Calculated properties

[MACE-MPA-0+D3(BJ) (machine-learned potential)] Ca5As3H (space group P6_3/mcm): volume = 22 Å³/atom
[DFT-PBE] VTiNb2O8 (space group Cm), -0.8% isotropic strain within the (001) plane: magnetic moment = 0.2 μB/atom
[DFT (LDA)] MnFeGe2 (space group P6/mmm): density of states within about 0.4 eV of the Fermi level = 0.937 states/eV per atom, spin polarisation near the Fermi level = -12.33 %, largest spin moment on one atom = 1.358 μB
[revPBE] SnGe4Pb (space group C2): density of states within about 0.4 eV of the Fermi level = 0.354 states/eV per atom